Calculated properties

Task: estimate the r²SCAN+rVV10 result for a surface Si atom (bonded to 3 O, and to C of the adsorbate; 1.4 Å below the adsorbate-free surface's top heavy atom) beside reacted CF2 (turned into CHF2O (with OH from the slab, on Si)) on α-cristobalite SiO2(101) with 4.9 single silanols per nm² (coverage 0.61 per nm²) (remark: other products may be lower).
Answer: minimum Si–O bond length 1.61 Å, largest bonded Si–O distance 1.62 Å and silicon–carbon bond distance to the adsorbate 1.91 Å